Simulation summary

Compound	Symmetry	Case	observed	Theory	Remark	Result
2H-zinc monosulfide	-	(10-10) slab, 6.6 Å film	-	PBE+D3	doubtful: it includes the strain energy of another functional's geometry	surface energy 0.62 J/m2
indium gallium nitride InGaN2	Pmc21, #26	neutral missing gallium atom, 32-atom cell, from the pure elements	-	RPBE	doubtful: it includes the strain energy of another functional's geometry	defect formation energy 6.93 eV
BiAs (bismuth arsenide)	R3m, #160	(11-20) slab, 8.4 Å film	-	PBE	doubtful: it includes the strain energy of another functional's geometry	surface energy 0.31 J/m2
ScInN2	R-3m	-	-	PBE	-	energy of formation -0.77 eV/atom
MgSiO3 (magnesium metasilicate)	C2/m, #12	aluminum substituting for magnesium, 1 in 6	-	SevenNet-l3i5 (machine-learned potential)	doubtful: it relaxed to a cell whose proportions differ from the given one's by over 8%	substitution energy 0.94 eV
LaYS3 (lanthanum yttrium sulfide)	P3m1, #156	(11-20) slab, 6.7 Å film	-	PBEsol	-	ionization energy 4.37 eV
Ag2ZnSiSO3	Pc	-	-	r2SCAN	-	mean electron mass 0.27 m_e
Cd2Sn2AsP3	C2	neutral As-on-Cd antisite, 32-atom cell	-	PBE	doubtful	net spin moment of the cell 0.231 μB; largest spin moment on one atom 0.025 μB
In2GaP2As	P3m1, #156	(11-20) slab, 8.2 Å film	-	PBEsol	-	ionization energy 5.14 eV
BiSbTe3	R3m, #160	nanosheet, 1 layer	-	optB86b-vdW	-	electron affinity 4.52 eV
SnSe2	-	neutral Se vacancy in a sheet, 36-atom cell, Sn-rich	-	SevenNet-l3i5 (machine-learned potential)	-	defect formation energy -0.36 eV
AlVC2	R3m	(11-20) surface, 6.5 Å film	-	PBE	-	ionization energy 4.44 eV
lanthanum gold germanide LaAuGe	P63mc, #186	neutral nitrogen in an interstitial position, 24-atom cell	-	PBE	-	density of states within about 0.4 eV of the Fermi level 0.250 states/eV per atom
gallium aluminum nitride Ga3AlN4	Cm, #8	-	Al0.25Ga0.75N (alloy): optical gap = 4.2 eV (film, nanostructure, 10 K, approximate absorption edge, waveguide layer in GaN quantum dot heterostructure, photoluminescence excitation)	GW (G0W0 from PBE)	-	calculated band gap 3.45 eV
FeB-type TiSi	Pnma	(001) surface, 9.9 Å film	-	PBEsol	-	mean distance to the nearest neighbour 2.449 Å; distance between the film's outermost nuclei 9.121 Å; shortest distance between two atoms 2.367 Å
vanadium chromium oxide VCr2O6	P42/mnm, #136	-	-	RPBE	-	largest spin moment on one atom 2.171 μB